{"formula": "ordered CoSn1.5Si0.5", "sg": "Pn-3m", "xc": "PET-OMAD-S (machine-learned potential)", "remark": "doubtful: the cell and its end members may not have kept one structure", "mixing energy relative to CoSi2 and CoSn2 in the Fm-3m structure [meV atom⁻¹]": 126}